Computed values

## Rb2MnS2 (Ibam)
GGA-PBE results
remark: not the ground state
computed energy band gap: 1.11 eV

## FeNiB (Ima2), at 8 GPa
GGA-PBE results
computed energy band gap: 0.00 eV

## Si5CGe4 (R3m)
rVV10 results
computed energy band gap: 0.00 eV

## HfSSe (P-3m1), at 2 GPa
LDA results
computed energy band gap: 0.00 eV